DFT results

According to DFT (r2SCAN), MgZr3N4 [I4/mmm] has a formation energy of -1.80 eV/atom. At the r2SCAN+rVV10 level, Ta2O6(NO) [P4mm] shows a formation energy of -1.98 eV/atom. At the r2SCAN+rVV10 level, YAu3P2 [No. 12] shows a formation energy of -0.36 eV/atom. According to r2SCAN+rVV10, Cu3SnO4 [No. 12] has a formation energy of -1.07 eV/atom. At the DFT-PBEsol level, ZrTa2N2 [No. 166] shows a formation energy of -1.33 eV/atom. According to DFT (r2SCAN), Ca7B2 [No. 176] has a formation energy of -0.03 eV/atom. At the DFT (r2SCAN) level, BaLaNbO5 [No. 14] shows a formation energy of -3.33 eV/atom. At the r2SCAN+rVV10 level, RhNb2O7 [No. 52] shows a formation energy of -2.27 eV/atom. At the DFT (r2SCAN) level, ScRuSn2 [Pnma] shows a formation energy of -0.39 eV/atom. At the DFT (r2SCAN) level, CaGa [No. 63] (nonmagnetic calculation) shows a formation energy of -0.54 eV/atom. At the hybrid DFT (HSE06) level, Ba2Ni2O5 [No. 155] shows a formation energy of -1.81 eV/atom. At the r2SCAN+rVV10 level, Cu3VS3 [P2] shows a formation energy of -0.59 eV/atom. At the DFT (r2SCAN) level, Ba5GeN2 [No. 139] shows a formation energy of -0.39 eV/atom. At the r2SCAN+rVV10 level, NiCu4P2 [No. 63] shows a formation energy of -0.17 eV/atom. At the hybrid DFT (HSE06) level, Ni2FeSbO6 [No. 146] shows a formation energy of -1.52 eV/atom. According to DFT (r2SCAN), Ba4CaGd3Y4O15 [No. 6] has a formation energy of -3.40 eV/atom. At the DFT (r2SCAN) level, Cu3SiO3 [No. 1] shows a formation energy of -1.43 eV/atom. At the r2SCAN+rVV10 level, Co2GaTaS6 [P3m1] shows a formation energy of -0.77 eV/atom. According to DFT (r2SCAN), YbFeSiO5 [No. 2] has a formation energy of -2.75 eV/atom. According to r2SCAN+rVV10, Ta2O5 [I41/amd] has a formation energy of -3.11 eV/atom. Experiment gives Ta2O5 (phase not stated) a formation enthalpy of -2020 kJ/mol. According to r2SCAN+rVV10, TaCO4 [No. 71] has a formation energy of -2.19 eV/atom. According to r2SCAN+rVV10, AsF [No. 1] has a formation energy of -1.51 eV/atom. At the r2SCAN+rVV10 level, Ba2ZnTeO6 [No. 225] shows a formation energy of -2.29 eV/atom. According to DFT (r2SCAN), ScTiCoPd5 [No. 123] has a formation energy of -0.66 eV/atom.